DFT results

PBEsol gives a stack of monoclinic HfO2(010) between W(110) electrodes with 5.6 more O per nm² (interface 2) (remark: one small model of the interface; the same calculation in HSE06 failed its lab check) an electron barrier from the Fermi level to the oxide's CBM of 1.22 eV.

r²SCAN+rVV10 on rescaled rev-vdW-DF2 geometries predicts that Al in place of one Si atom 0.3 Å below the Ni/Si-terminated NiSi(111) surface (axes b < a < c) (remark: the same calculation in rev-vdW-DF2 missed its lab check on pure metals) has a substitution energy (Al taken from solid Al, Si returned to solid Si) of -0.14 eV and a segregation energy (from the like site 4.9 Å deep, negative if this site is favored) of -0.08 eV.

HSE06-D3(BJ)//r²SCAN+rVV10 predicts that the reaction O-H* + SiMe3(NMe2) → O-SiMe3* + HNMe2 (first ligand exchange) on hydroxylated monoclinic-phase HfO2 (001), bridging OH site density 7.6 per nm² (1.06 nm² cell) (remark: not checked against measurements) has an adsorption energy before reaction (negative if bound) of -1.07 eV, a reaction energy (from the separated reactants to the separated products) of -1.18 eV, a reaction energy (from the separated reactants to the adsorbed products, before desorption) of -1.63 eV and a desorption energy of the gaseous product of 0.44 eV.

HISS predicts that Sc on a lattice site in diamond cubic Si (net spin 0 μB at charge +1 and 1 μB at charge 0, in a metastable form at charge +1) (remark: such barriers missed their lab check, and real ones can be far lower) has a classical capture barrier from the configuration-coordinate curves (hole capture at charge 0) of 0.05 eV.